Ti₃HfMnN₄ (space group P4/nmm) by r2SCAN meta-GGA → formation energy from the elements -1.67 eV atom⁻¹
BeLi₂Cl₄ (space group Pnma) by r2SCAN0 → calculated direct gap E_g^dir 9.06 eV, calculated density 2.10 g/cm3, ΔE vs. competing phases -11 meV per atom
TcLiO₃ (space group R3c), bands: r2scan, kelvin: 600 by r2SCAN+DMFT on the frontier bands at 600 K → instantaneous local moment √⟨m_z²⟩ from DMFT for the frontier bands 1.57 μB
Sc₂Si₂N₄Se (space group Pbca) by r2SCAN+rVV10 → atomic volume 13.4 Å3/atom
InGe (space group F-43m) by r2SCAN meta-GGA → formation energy from the elements 0.25 eV atom⁻¹
B₂₆P₃ (space group P1̄) by r2SCAN meta-GGA → atomic volume 8.3 Å3/atom
Dy₂Eu₃Si₃ (space group P4/mbm) by r2SCAN meta-GGA → atomic volume 26.3 Å3/atom
Ir₃Fe₂ (space group R3̄m) by r2SCAN meta-GGA → magnetic moment 0.00 μ_B/atom
ZrAl₄Mg₂SiN₈ (space group P1) by r2SCAN meta-GGA → formation energy from the elements -1.48 eV atom⁻¹
AlTaWO7 (space group P21/c) by r2SCAN+rVV10 → formation energy from the elements -2.81 eV atom⁻¹
B₂O₃-II by r2SCAN+rVV10 → modulus of rigidity (G) 171 GPa, E-modulus 387 GPa; vs experimental value: B2O3 (amorphous): shear modulus 7 GPa, Young's modulus 17.4 GPa (293 K)
Zn₂Co₃Mg (space group P3m1) by r2SCAN meta-GGA → calculated density 6.89 g/cm3, ΔE vs. competing phases 31 meV per atom, E_coh 3.19 eV atom⁻¹, DOS at E_F 0.45 per eV per atom